Calculated properties

HSE06 run on Ag1 B1 Hf1 S4 in Cmcm, No. 63 finished: calculated band gap = 0.50 eV
r2SCAN+rVV10 run on CsCrH2 in I-42d finished: calculated band gap = 2.14 eV
HSE06 run on half-Heusler TiNiSn in F-43m finished: calculated band gap = 0.60 eV
HSE06 run on B1 F1 Li1 O4 P1 in Cc, No. 9 finished: calculated band gap = 8.52 eV
HSE06 run on F1 O2 Ta1 in P4/mmm, No. 123 finished: calculated band gap = 3.06 eV; vs lab value: F1 O2 Ta1 (Pm-3m): optical gap 4.1 eV (powder, diffuse reflectance)
DD-RSH-CAM run on anhydrite (CaSO4) finished: calculated band gap = 10.83 eV
HSE06 run on ErZnAsO in P4/nmm (remark: 4f levels left out) finished: calculated band gap = 1.76 eV
DD-RSH-CAM with spin-orbit coupling run on Al3 Ga1 P4 in P21, No. 4 finished: calculated band gap = 2.65 eV